According to DD-r2SCANH with spin-orbit coupling, Tl2(SeO3)3 (P21/c) has a computed band gap Eg of 4.74 eV.